Simulation summary

Cs3KNiO4 in Cm; LDA (remark: doubtful: it includes the strain energy of another functional's geometry); formation energy referenced to the C2/m phases of Cs4NiO4 and K4NiO4: 10.94 meV/atom